Q: What does r²SCAN give for (B$_{4}$P$_{5}$H$_{20}$)(BF$_{4}$) (space group P1)?
A: The formation energy from the elements is -0.6 eV/atom.

Task: estimate the Boltzmann equation in r²SCAN+U, with Cs's mass set to 204.4 result for Cs$_{2}$Mo$_{4}$O$_{13}$ (space group R3) (temperature: 300, mass of: Cs, mass: 204.4).
Answer: Tr(κ$_{ph}$)/3 at T = 300 K from the phonon Boltzmann equation at the r2SCAN+U level, with one atomic species assigned a different mass 1.11 W/(m·K), κ$_{L}$ along the highest-κ$_{L}$ direction with one element's mass modified (BTE, r²SCAN+U, 300 K) 1.42 W/(m·K), lowest directional κ$_{L}$ at 300 K (r2SCAN+U, phonon BTE, one element's mass altered) 0.48 W/(m·K), ratio of highest to lowest directional lattice thermal conductivity at 300 K from the Boltzmann transport equation with r2SCAN+U and a modified atomic mass for one element 2.93, average κ$_{L}$ without isotope scattering at 300 K (r2SCAN+U BTE, one element's mass changed) 1.11 W/(m·K) and r2SCAN+U BTE mode-averaged phonon linewidth normalized by frequency at 300 K with mass substitution on one element 2.80 %

Q: What does r²SCAN+rVV10 give for AlSiCN (space group Pmn2$_{1}$)?
A: The formation energy from the elements is -0.9 eV/atom.

Task: estimate the r²SCAN result for Cs$_{2}$YAlO$_{4}$ (space group Pca2$_{1}$).
Answer: formation energy from the elements -2.8 eV/atom